DFT results

* zircon (ZrSiO4), P_Si-P_Si, lowest-energy structure taken separately for each charge: HSE (remark: the pair may not be bound; not checked against measurements) change in formation energy at a hydrostatic volume change of -1.5% (charge -2, Fermi level at the valence band top) 216 meV, change in formation energy at a hydrostatic volume change of +1.5% (charge -2, Fermi level at the valence band top) -239 meV, change in formation energy at -2% biaxial strain in the (001) plane (charge -2, Fermi level at the valence band top) 91 meV, change in formation energy at +2% biaxial strain in the (001) plane (charge -2, Fermi level at the valence band top) -191 meV, change in formation energy at -1% strain under uniaxial stress along [100] in the most favourable orientation (charge -2, Fermi level at the valence band top) 11 meV, change in formation energy at +1% strain under uniaxial stress along [100] in the most favourable orientation (charge -2, Fermi level at the valence band top) -38 meV
* hafnon (hafnium orthosilicate), Si_Hf-H_i, lowest-energy structure taken separately for each charge: HSE (remark: the supercell may bias an open shell's anisotropy; not checked against measurements) change in formation energy at a hydrostatic volume change of -1.5% (charge +2, Fermi level at the valence band top) -88 meV, change in formation energy at a hydrostatic volume change of +1.5% (charge +2, Fermi level at the valence band top) 62 meV, change in formation energy at -2% biaxial strain in the (001) plane (charge +2, Fermi level at the valence band top) -571 meV, change in formation energy at +2% biaxial strain in the (001) plane (charge +2, Fermi level at the valence band top) 399 meV, change in formation energy at -1% strain under uniaxial stress along [100] in the most favourable orientation (charge +2, Fermi level at the valence band top) -205 meV, change in formation energy at +1% strain under uniaxial stress along [100] in the most favourable orientation (charge +2, Fermi level at the valence band top) 21 meV
* HZO (HfZrO4) [Pc, monoclinic], Si_Hf-Ta_Hf, ordered alloy, ground-state structure in each charge state: HSE (remark: not checked against measurements) change in formation energy at a hydrostatic volume change of -1.5% (charge -1, Fermi level at the valence band top) 39 meV, change in formation energy at a hydrostatic volume change of +1.5% (charge -1, Fermi level at the valence band top) -47 meV, change in formation energy at -2% biaxial strain in the (001) plane (charge -1, Fermi level at the valence band top) 222 meV, change in formation energy at +2% biaxial strain in the (001) plane (charge -1, Fermi level at the valence band top) -338 meV, change in formation energy at -1% strain under uniaxial stress along [100] (charge -1, Fermi level at the valence band top) 48 meV, change in formation energy at +1% strain under uniaxial stress along [100] (charge -1, Fermi level at the valence band top) -68 meV
* hafnia (HfO2) [Pca21, orthorhombic], N_O-Ta_Hf, lowest-energy structure taken separately for each charge: HSE (remark: not checked against measurements) change in formation energy at a hydrostatic volume change of -1.5% (charge 0) -36 meV, change in formation energy at a hydrostatic volume change of +1.5% (charge 0) 33 meV, change in formation energy at -2% biaxial strain in the (001) plane (charge 0) -85 meV, change in formation energy at +2% biaxial strain in the (001) plane (charge 0) 58 meV, change in formation energy at -1% strain under uniaxial stress along [100] (charge 0) -9 meV, change in formation energy at +1% strain under uniaxial stress along [100] (charge 0) 6 meV